## amorphous Ga-Zn oxide (Ga:Zn = 5:1), O atom (bonded to 3 Ga; 3.19 Å from the defect) at two interstitial H from a split H2 (charge 0; as one H on metal and a hydroxyl; the metals nearest to either H are Ga at 1.6 Å, Ga at 2.4 Å, Ga at 2.5 Å, Zn at 2.8 Å and Ga at 3.0 Å)
r2SCAN meta-GGA results
remark: not checked against measurements; a learned potential made the glass; with the core hole its sign may differ
initial-state O 1s core-level binding energy shift relative to the O average in the defect-free film: 0.01 eV
initial-state O 1s core-level binding energy shift relative to the same atom in the defect-free structure: 0.05 eV